DFT results

amorphous indium gallium zinc oxide with an atomic ratio of In:Ga:Zn = 1:3:6, O atom (neighbours Ga at 1.90 Å (which has 5 O), Zn at 1.95 Å (4 O), In at 2.13 Å (5 O), Zn at 2.48 Å (4 O); 2.6 Å from the defect) at an O vacancy holding two H (charge 0; as two H on metals; the missing O was bonded to 3 In and 1 Zn; nearest metals Zn at 2.3 Å, In at 2.3 Å, In at 2.4 Å, In at 2.5 Å and In at 3.0 Å) by r²SCAN ΔSCF (remark: not checked against measurements; a learned potential made the glass) => O 1s core-level binding energy shift relative to the O average in the defect-free film -0.36 eV
hydroxylated MgO(111), with 13.1 bridging OH per nm², O atom (in C5H5MgO3; bonded to 2 O) of the adsorbed product of the step O-Mg(C5H5)* + O3 → O-Mg(C5H5O3)* (earlier: MgCp2 binds at O-H and loses Cp as CpH), coverage 1.09 per nm² by r²SCAN ΔSCF on r²SCAN+rVV10 geometries (remark: not checked against measurements; the product may have lower forms; less sure, as electrons probably drifted into a level that the hole pulls down) => ΔBE O 1s (ref. O bonded to 2 O in gas-phase O₃) -10.33 eV, final-state part of the O 1s core-level shift relative to O bonded to 2 O in gas-phase O₃ -2.73 eV
amorphous Al2O3 on amorphous InGaZn4O7, O atom (bonded to 2 Al at 1.79 to 1.80 Å and 1 Zn at 1.92 Å; bonded to the added Zn; 2.4 Å into the amorphous Al2O3 from the interface) at Zn on Al's site (charge -1; 2.1 Å into the amorphous Al2O3 from the interface) in a stack by r²SCAN ΔSCF on HSE06 geometries (remark: atoms' shifts narrowly missed their lab check; one small model of the interface) => oxygen 1s binding energy minus its average over the interior of the amorphous Al₂O₃ lacking the defect -0.18 eV
monoclinic hafnium dioxide, strontium–zirconium complex (Sr_{Hf}–Zr_{Hf}), charge -2, atom: O with 1 Zr at 1.94 Å, 1 Hf at 2.04 Å and 1 Sr at 2.29 Å, 1.9 Å from the defect by PBEsol ΔSCF on r²SCAN geometries (remark: such values missed their lab check) => oxygen 1s core-electron binding energy minus its value at the same site in the defect-free lattice -0.97 eV, O 1s binding energy minus its site-averaged value in the defect-free lattice -1.21 eV
SiO₂ on a 4H-SiC(112̄0) substrate, O atom (bonded to 3 Si at 1.76 to 1.86 Å; 3.6 Å from the defect's centre; 3.5 Å into the amorphous SiO2 from the interface) at an O vacancy (charge +2; 2.0 Å into the amorphous SiO2 from the interface) in a stack by r²SCAN ΔSCF on HSE06 geometries (remark: atoms' shifts narrowly missed their lab check; one small model of the interface; atoms move off their sites) => O 1s core-level shift relative to the same atom in the defect-free structure 2.87 eV
hexagonal lanthanum(III) oxide (No. 164), substitutional hafnium on the lanthanum site (Hf_{La}), charge +1, on the O site with 4 La at 2.37 to 2.45 Å, atom: O with 1 Hf at 2.17 Å and 4 La at 2.61 to 2.87 Å, 2.2 Å from the defect by HSE06 ΔSCF on r²SCAN geometries (remark: such values missed their lab check) => oxygen 1s core-electron binding energy minus its value at the same site in the defect-free lattice 0.53 eV, O 1s binding energy minus its site-averaged value in the defect-free lattice 0.27 eV
α-cristobalite SiO₂(101) with 4.9 Si-H groups per nm², O atom (in HO2; bonded to H and O; donating an H bond to O) of reacted O3 (split into OH (with H from the slab, on Si) and HO2 (with H from the slab, on Si)), coverage 0.61 per nm² by HSE06 ΔSCF on r²SCAN+rVV10 geometries (remark: not checked against measurements; other products may be lower; less sure, as electrons probably drifted into a level that the hole pulls down) => ΔBE O 1s (ref. O bonded to 2 O in gas-phase O₃) -8.13 eV
amorphous HfO2 on amorphous In3GaZn2O8, O atom (bonded to 1 H at 1.01 Å, 2 Hf at 2.27 to 2.33 Å and 1 In at 2.36 Å; bonded to the added H; 0.5 Å into the amorphous HfO2 from the interface) at an O vacancy with added 2 H (charge +4; at the interface) in a stack by PBEsol ΔSCF on HSE06 geometries (remark: atoms' shifts narrowly missed their lab check; one small model of the interface; includes a wider rearrangement of the stack; the passivant doesn't stay bonded at the defect) => O 1s core-level shift relative to the same atom in the defect-free structure 1.75 eV, initial-state term of ΔE_B(O 1s) relative to the same atom in the defect-free model 1.35 eV, ΔE_B^final(O 1s), screening term only, vs. the same atom without the defect 0.40 eV
amorphous In-Ga-Zn oxide (In:Ga:Zn = 3:2:1), O atom (neighbours Ga at 1.86 Å (which has 4 O), In at 2.24 Å (5 O), In at 2.26 Å (7 O), In at 2.32 Å (5 O)), defect-free, quenched sample 6 by r²SCAN ΔSCF (remark: not checked against measurements; a learned potential made the glass) => O 1s core-level binding energy shift relative to the O average in the defect-free film -0.02 eV
amorphous In-Zn oxide (In:Zn = 5:1), O atom (neighbours In at 2.15 Å (which has 5 O), In at 2.24 Å (6 O), In at 2.37 Å (4 O), In at 2.45 Å (6 O); 3.46 Å from the defect) at an O vacancy holding one H (charge -1; as H on metal; the missing O was bonded to 3 In; nearest metals In at 1.7 Å, In at 1.9 Å, In at 2.3 Å, Zn at 3.0 Å and In at 3.8 Å) by LAK ΔSCF on r²SCAN geometries (remark: not checked against measurements; a learned potential made the glass; it may ionize in a larger cell; metals trap two of the electrons, and in HSE06 such forms are almost never as stable as charge +1; without the cell's charged background, about 0.2 eV higher per unit of positive charge) => O 1s core-level binding energy shift relative to the O average in the defect-free film -0.36 eV
a-GaZnO (Ga:Zn = 1:5), O atom (neighbours Zn at 1.87 Å (which has 3 O), Zn at 1.89 Å (4 O), Zn at 1.89 Å (4 O), Zn at 2.20 Å (5 O); 3.66 Å from the defect) at an O vacancy (charge +2; the missing O was bonded to 4 Zn; nearest metals Zn at 2.3 Å, Zn at 2.4 Å, Zn at 2.6 Å, Zn at 3.3 Å and Zn at 3.4 Å) by r²SCAN ΔSCF (remark: not checked against measurements; a learned potential made the glass; without the cell's charged background, about 0.2 eV higher per unit of positive charge) => O 1s core-level binding energy shift relative to the O average in the defect-free film 0.59 eV
a-HfO₂ on a-InGaZn₄O₇, O atom (bonded to 1 H at 0.99 Å, 1 Zn at 2.05 Å and 1 In at 2.15 Å; bonded to the added H; 3.4 Å into the amorphous InGaZn4O7 from the interface) at an O vacancy with added NH (charge +6; 1.6 Å into the amorphous InGaZn4O7 from the interface) in a stack by HSE06 ΔSCF (remark: atoms' shifts narrowly missed their lab check; one small model of the interface; includes a wider rearrangement of the stack; an unsure alignment; atoms move off their sites; the passivant doesn't stay bonded at the defect) => oxygen 1s binding energy minus its average over the interior of the amorphous InGaZn₄O₇ lacking the defect 1.15 eV
a-HfO₂ on a-In₂O₃, O atom (bonded to 2 In at 2.06 to 2.32 Å and 1 Hf at 2.21 Å; 2.3 Å from the defect's centre; 1.2 Å into the amorphous In2O3 from the interface) at an O vacancy with 2 N in place of 2 O beside it (charge +2; 0.6 Å into the amorphous In2O3 from the interface) in a stack by PBEsol ΔSCF on HSE06 geometries (remark: atoms' shifts narrowly missed their lab check; one small model of the interface; includes a wider rearrangement of the stack) => O 1s core-level shift relative to the same atom in the defect-free structure -0.08 eV, initial-state term of ΔE_B(O 1s) relative to the same atom in the defect-free model -0.03 eV, ΔE_B^final(O 1s), screening term only, vs. the same atom without the defect -0.05 eV
amorphous indium gallium zinc oxide with an atomic ratio of In:Ga:Zn = 2:3:1, O atom (neighbours Ga at 1.85 Å (which has 4 O), In at 2.19 Å (6 O), In at 2.43 Å (5 O), In at 2.50 Å (6 O); 2.85 Å from the defect) at interstitial H (charge -1; as H on metal; nearest metals In at 1.7 Å, In at 3.0 Å, Ga at 3.1 Å, Ga at 3.3 Å and Ga at 3.6 Å) by LAK ΔSCF on r²SCAN geometries (remark: not checked against measurements; a learned potential made the glass; usually not the lowest form at this charge; without the cell's charged background, about 0.2 eV higher per unit of positive charge) => O 1s core-level binding energy shift relative to the O average in the defect-free film -0.29 eV
amorphous In-Ga oxide (In:Ga = 2:1), O atom (neighbours In at 2.05 Å (which has 6 O), In at 2.12 Å (6 O), In at 2.17 Å (6 O), In at 2.65 Å (5 O); 2.75 Å from the defect) at an O vacancy (charge 0; the missing O was bonded to 2 In and 1 Ga; nearest metals In at 1.6 Å, Ga at 1.7 Å, In at 2.6 Å, In at 3.3 Å and In at 3.6 Å) by LAK ΔSCF on r²SCAN geometries (remark: not checked against measurements; a learned potential made the glass) => O 1s core-level binding energy shift relative to the O average in the defect-free film -0.24 eV
amorphous In-Ga-Zn oxide (In:Ga:Zn = 4:2:3), O atom (neighbours Ga at 1.83 Å (which has 4 O), Zn at 2.00 Å (4 O), In at 2.11 Å (5 O); 2.72 Å from the defect) at an O vacancy (charge 0; the missing O was bonded to 2 In and 2 Zn; nearest metals Zn at 1.8 Å, In at 1.9 Å, Zn at 2.1 Å, In at 2.4 Å and Ga at 3.4 Å) by HSE06 ΔSCF on r²SCAN geometries (remark: not checked against measurements; a learned potential made the glass) => O 1s core-level binding energy shift relative to the O average in the defect-free film -0.38 eV
a-InGaO (In:Ga = 1:1), hydroxyl's O at an O vacancy holding two H (charge +2) by r²SCAN ΔSCF (remark: a learned potential made the glass; without the cell's charged background, about 0.2 eV higher per unit of positive charge; some sites aren't minima in HSE06) => O 1s core-level shift (CLS) averaged over 8 sites and referenced to the mean O binding energy in the defect-free film 1.48 eV, lowest of 8 site-resolved oxygen 1s binding-energy shifts, with the oxygen mean in the defect-free film taken as zero 1.18 eV, highest O 1s core-level shift among 8 sites, relative to the mean O 1s binding energy of the defect-free film 1.67 eV
TiN(001)/a-HfO₂/TiN(001) MIM structure, O atom (bonded to 3 Hf at 2.04 to 2.28 Å; 3.4 Å from the defect's centre; 5.2 Å into the amorphous HfO2 from the electrode's outer plane) at N on O's site (2.4 Å into the amorphous HfO2 from the electrode's outer plane) in a stack by r²SCAN ΔSCF (remark: atoms' shifts narrowly missed their lab check; one small model of the interface; the stack has a lower, rebuilt form; includes a wider rearrangement of the stack) => O 1s core-level shift relative to the same atom in the defect-free structure 0.52 eV
bare (101̄0) face of GaN, O atom (bonded to N, and to Ga of the surface) of intact adsorbed N2O, coverage 1.01 per nm² by HSE06 ΔSCF on r²SCAN+rVV10 geometries (remark: not checked against measurements) => O 1s binding energy shift relative to O bonded to N in gas-phase N₂O -5.33 eV
amorphous In-Ga-Zn oxide (In:Ga:Zn = 2:1:1), O atom (neighbours In at 2.05 Å (which has 5 O), In at 2.09 Å (6 O), In at 2.29 Å (4 O); 2.26 Å from the defect) at an O vacancy with one H 3.4 Å away (charge -1; as H on metal; the missing O was bonded to 3 In and 1 Zn; the metals nearest to the vacant site are Ga at 1.6 Å, In at 1.7 Å, In at 2.4 Å, Zn at 3.0 Å and In at 3.6 Å) by r²SCAN ΔSCF (remark: not checked against measurements; a learned potential made the glass; metals trap two of the electrons, and in HSE06 such forms are almost never as stable as charge +1; without the cell's charged background, about 0.2 eV higher per unit of positive charge) => O 1s core-level binding energy shift relative to the O average in the defect-free film -1.00 eV
a-HfO₂ on a-InGaZnO₄, O atom (bonded to 3 Hf at 2.06 to 2.24 Å; 1.9 Å into the amorphous HfO2 from the interface) in a stack by r²SCAN ΔSCF on HSE06 geometries (remark: atoms' shifts narrowly missed their lab check; one small model of the interface) => O 1s core-level shift with respect to the mean binding energy in the a-HfO₂ interior 0.30 eV
silicon (100) surface in the 2×1 reconstruction with one fluorine atom bonded to each dimer atom, O atom (in O2Ru; bonded to Ru, and to Si of the surface) of reacted RuO4 (split into O2Ru (on Si) and 2 × O (on Si)), coverage 0.85 per nm² by r²SCAN ΔSCF on r²SCAN+rVV10 geometries (remark: not checked against measurements; other products may be lower; less sure, as electrons probably drifted into a level that the hole pulls down) => O 1s binding energy shift relative to O bonded to Ru in gas-phase RuO₄ -2.31 eV, electronic relaxation part of the oxygen 1s XPS shift, referenced to O attached to Ru in RuO₄ vapour -2.63 eV
a-Al₂O₃ on a-In₃GaZn₂O₈, O atom (bonded to 1 H at 0.97 Å and 2 Al at 1.79 to 1.85 Å; bonded to the added H; 3.8 Å into the amorphous Al2O3 from the interface) at an O vacancy with added H (charge +3; 4.7 Å into the amorphous Al2O3 from the interface) in a stack by HSE06 ΔSCF (remark: atoms' shifts narrowly missed their lab check; one small model of the interface; includes a wider rearrangement of the stack; atoms move off their sites; the passivant doesn't stay bonded at the defect) => O 1s core-level shift relative to the same atom in the defect-free structure 2.79 eV
o-phase Hf₀.₅Zr₀.₅O₂ MIM stack (TiN(111) electrodes, O excess of 5.6 atoms nm⁻²), O atom (bonded to 3 Ti at 1.99 to 2.36 Å and 1 Hf at 2.10 Å; 2.2 Å from the defect's centre; 1.2 Å outside the electrode's outer plane that the polarization points towards) at interstitial F (2.4 Å into the orthorhombic Hf0.5Zr0.5O2 from the electrode's outer plane that the polarization points towards) in a stack by LAK ΔSCF on r²SCAN geometries (remark: atoms' shifts narrowly missed their lab check; one small model of the interface; the oxide has a head-to-head domain wall; the shift's zero is unsure by a few tenths of an eV) => O 1s CLS referenced to the mean line 3 to 5.5 Å from the electrode in the orthorhombic Hf₀.₅Zr₀.₅O₂ without the defect -0.54 eV
monoclinic ZrO2 (P21/c), Hf on Zr's site next to a vacancy of O, charge +2, on the O site with 3 Zr at 2.05 to 2.16 Å, atom: O with 3 Zr at 2.10 to 2.42 Å and 1 Hf at 2.13 Å, 2.1 Å from the defect by r²SCAN ΔSCF (remark: such values missed their lab check) => oxygen 1s core-electron binding energy minus its value at the same site in the defect-free lattice 0.81 eV, O 1s binding energy minus its site-averaged value in the defect-free lattice 1.04 eV, initial-state contribution to the O 1s core-level shift relative to the same site in the perfect crystal 0.82 eV, screening contribution to the O 1s binding-energy shift with respect to the corresponding site in the pristine crystal -0.01 eV
monoclinic-phase (001) HfO₂ on top of a-SiO₂, O atom (bonded to 1 H at 1.03 Å, 1 Si at 1.63 Å and 1 Hf at 2.17 Å; bonded to the added H; 0.8 Å into the amorphous SiO2 from the interface) at interstitial H (charge +1; 0.6 Å into the amorphous SiO2 from the interface) in a stack by r²SCAN ΔSCF on HSE06 geometries (remark: atoms' shifts narrowly missed their lab check; one small model of the interface; includes this model's interface dipole) => O 1s binding energy shift with respect to the average peak position within the monoclinic HfO₂ without the defect 2.58 eV
a-Al₂O₃ on a-InGaZnO₄, O atom (bonded to 2 Al at 1.75 to 1.76 Å and 1 Ga at 1.94 Å; 3.9 Å from the defect's centre; 1.2 Å into the amorphous Al2O3 from the interface) at an O vacancy with 2 N in place of 2 O beside it (charge +2; 0.8 Å into the amorphous InGaZnO4 from the interface) in a stack by r²SCAN ΔSCF on HSE06 geometries (remark: atoms' shifts narrowly missed their lab check; one small model of the interface; includes a wider rearrangement of the stack) => O 1s core-level shift relative to the same atom in the defect-free structure 1.12 eV
a-HfO₂ on a-Al₂O₃, O atom (bonded to 4 Hf at 2.05 to 2.37 Å; 2.3 Å from the defect's centre; 2.4 Å into the amorphous HfO2 from the interface) at interstitial H (charge -1; 3.5 Å into the amorphous HfO2 from the interface) in a stack by r²SCAN ΔSCF on HSE06 geometries (remark: atoms' shifts narrowly missed their lab check; one small model of the interface; includes a wider rearrangement of the stack) => O 1s core-level shift relative to the same atom in the defect-free structure 0.10 eV
bare Cu(100) slab, O atom (bonded to C, and to Cu of the surface; accepting an H bond from O) of intact adsorbed hexafluoroacetylacetone (enol), coverage 0.99 per nm² by r²SCAN ΔSCF on r²SCAN+rVV10 geometries (remark: not checked against measurements) => core-level O 1s binding-energy shift (relative to O bonded to C in gaseous Hhfac, after adding the adsorbate-free surface's work function) -3.60 eV, initial-state part of the O 1s shift (relative to O bonded to C in gaseous Hhfac, after adding the adsorbate-free surface's work function) -0.85 eV, final-state (screening) part of the O 1s shift (relative to O bonded to C in gaseous Hhfac, after adding the adsorbate-free surface's work function) -2.75 eV
alpha-aluminium oxide (No. 167), lanthanum–yttrium complex (La_{Al}–Y_{Al}), charge 0, atom: O with 2 Al at 1.80 to 1.92 Å, 1 La at 2.15 Å and 1 Y at 2.22 Å, 2.1 Å from the defect by r²SCAN ΔSCF (remark: such values missed their lab check) => O 1s core-level shift relative to the perfect crystal -0.96 eV, initial-state O 1s binding-energy shift with respect to the pristine crystal -0.63 eV, screening contribution to the O 1s binding-energy shift with respect to the pristine crystal -0.33 eV
amorphous In-Ga-Zn oxide (In:Ga:Zn = 3:1:1), O atom (of those within 4 Å) whose 1s level changes most at an O vacancy (charge 0) by r²SCAN ΔSCF (remark: not checked against measurements; a learned potential made the glass; some sites may ionize in a larger cell; some sites aren't minima in HSE06; some sites include a lasting rearrangement of the glass) => O 1s core-level shift (CLS) averaged over 31 sites and referenced to the mean O binding energy in the defect-free film 0.10 eV, lowest of 31 site-resolved oxygen 1s binding-energy shifts, with the oxygen mean in the defect-free film taken as zero -0.62 eV, highest O 1s core-level shift among 31 sites, relative to the mean O 1s binding energy of the defect-free film 0.83 eV, intersite spread in the chemical shift of the O 1s photoelectron binding energy (1σ, 31 sites) 0.42 eV, chemical shift of the O 1s binding energy with respect to its average in the defect-free film, averaged over the 3 O atoms bound to 2 In and 1 Ga 0.01 eV, avg. ΔBE(O 1s) (3 sites bonded to 2 In + 1 Ga + 1 Zn, vs. mean O BE of the defect-free film) 0.31 eV
a-GaZnO (Ga:Zn = 1:2), O atom (neighbours Zn at 1.85 Å (which has 3 O), Zn at 1.94 Å (4 O), Zn at 1.99 Å (5 O), Zn at 2.48 Å (5 O)), defect-free, quenched sample 4 by r²SCAN ΔSCF (remark: not checked against measurements; a learned potential made the glass) => O 1s core-level binding energy shift relative to the O average in the defect-free film -0.22 eV